{"compound": "amorphous SiO2 with 4.1 OH per nm²", "system": "Mo(CO)6 adsorbed on a full inhibitor layer of HCOOH (bound by HCOOH + OH* → CHO2* + H2O; 4.1 per nm²), 1.45 nm² cell", "method": "rev-vdW-DF2//r2SCAN+rVV10", "remark": "not checked against measurements; one patch of a glass that a learned potential made; the slab has a lower form", "energy change on adsorption of the intact molecule (negative if bound) [eV]": -0.43}